Formula; Space group; System; Method; Result
KNbO3; Amm2; started as Pm; PBE; calculated energy band gap 2.20 eV
Li2ScSe4Ta; P2/m; -; PET-OMAD-S (machine-learned potential); incompressibility 55 GPa
Ag3CSc; Pm-3m; -; r2SCAN; N(E) within ~0.2 eV of EF 0.786 states/eV per atom
lutetium orthoaluminate; C2/m; on the lattice of InAlO3; PBEsol; calculated direct band gap 4.130 eV